According to MACE-MPA-0 (machine-learned potential), Sn substituting for Ge (5-fold site) in LaCoGe3 (I4mm) (1 in 15) has a substitution energy of 0.6 eV.
According to DFT-HSE06, a substitutional Ag impurity at the Pb site in Cs2PbCrCl6 (I4/m) (site fraction 1/4) (remark: doubtful: it includes the strain energy of another functional's geometry) has a substitution energy of 1.1 eV.
At the DFT-r2SCAN level, a substitutional Mg impurity at the In site in BaAuIn2Ge (I4mm) (site fraction 1/10) (remark: doubtful) shows a substitution energy of -0.2 eV.
At the r²SCAN+rVV10 level, a substitutional Sn impurity at the Ta site in γ′-TaCo3 (site fraction 1/8) shows a substitution energy of 1.7 eV.
According to optB88-vdW, a substitutional Sc impurity at the Zr site in Zr2WTiTe8 (P-1) (site fraction 1/6) (remark: doubtful: it includes the strain energy of another functional's geometry) has a substitution energy of -0.5 eV.
At the MACE-MPA-0 (machine-learned potential) level, a substitutional Bi impurity at the Sn site in Au7Ag3Sn2 (P2/m) (site fraction 1/4) (remark: doubtful) shows a substitution energy of 0.4 eV.
At the PET-MAD-S 1.6 (machine-learned potential) level, a substitutional Al impurity at the Ga site in Ba2GaSn6 (Fm-3m) (site fraction 1/4) shows a substitution energy of 0.3 eV.
According to PET-OMat-S+D3(BJ) (machine-learned potential), a substitutional Sr impurity at the Y site in YSc2In3N6 (P4/mmm) (site fraction 1/4) has a substitution energy of 4.0 eV.
At the N12 level, a substitutional Zn impurity at the Ga site (site 2 of 3) in Ba2In3Ga4Sn (C222) (site fraction 1/12) (remark: doubtful: it includes the strain energy of another functional's geometry) shows a substitution energy of 0.2 eV.
According to DFT-HSE06, a substitutional Ca impurity at the Sc site in LiSc2RuO6 (P2_1/c) (site fraction 1/8) (remark: not the ground state) has a substitution energy of 3.9 eV.
According to DFT-r2SCAN, a substitutional Cd impurity at the Ca site in Ca2WO5 (C2) (site fraction 1/8) has a substitution energy of 4.5 eV.
At the SevenNet-0+D3(BJ) (machine-learned potential) level, a substitutional Bi impurity at the Te site (next to 1 As and 2 Sb) in SbAsTe3 (Pnma) (site fraction 1/24) (remark: doubtful: it relaxed to a cell whose proportions differ from the given one's by over 8%) shows a substitution energy of 0.3 eV.
At the r²SCAN+D3(BJ) level, a substitutional Ta impurity at the vanadium site (site 2 of 2) in Mo2V2S3Se5 (Pm) (site fraction 1/4) shows a substitution energy of -0.5 eV.
At the DFT-r2SCAN level, a substitutional Mn impurity at the Zn site (site 4 of 5) in CdZn5O6 (Pm) (site fraction 1/10) shows a substitution energy of -0.5 eV.
According to DFT-PBEsol, Tl substituting for Al (site 1 of 3) in Sr2MgAu3Al4 (C222) (1 in 12) has a substitution energy of 0.9 eV.
According to MACE-MPA-0 (machine-learned potential), Mg substituting for Cu (next to 3 Ga and 6 La) in LaCuGa (P31m) (1 in 18) has a substitution energy of 0.7 eV.
According to DFT-HSE06, a substitutional Bi impurity at the Ge site in BeCdGeO4 (I-4) (site fraction 1/5) (remark: doubtful: it includes the strain energy of another functional's geometry) has a substitution energy of 4.4 eV.
According to DFT-r2SCAN, a substitutional Fe impurity at the Ag site in 2H delafossite silver aluminum oxide (site fraction 1/8) has a substitution energy of 0.5 eV.
At the DFT-HSE06 level, a substitutional Ge impurity at the Sb site in Ti5CuSb3 (P6_3/mcm) (site fraction 1/12) shows a substitution energy of 0.0 eV.
According to DFT-PBEsol, a substitutional Zn impurity at the Si site in Cu5Si2S7 (P1) (site fraction 1/4) has a substitution energy of 0.8 eV.
At the AM05 level, Bi substituting for Se (site 2 of 8) in V9Se8 (P1) (1 in 16) (remark: doubtful: it includes the strain energy of another functional's geometry) shows a substitution energy of 2.4 eV.
At the DFT-PBEsol level, Pd substituting for Si (site 2 of 4) in SiO2 (P1) (1 in 8) shows a substitution energy of 10.5 eV.
According to DFT-r2SCAN, a substitutional S impurity at the Br site in lithium bromide (LiBr) (P4_2/mnm) (site fraction 1/16) has a substitution energy of 2.8 eV.
At the DFT-r2SCAN level, Ca substituting for La (site 1 of 3) in La5Ru2Ga (Fmmm) (1 in 20) shows a substitution energy of 0.3 eV.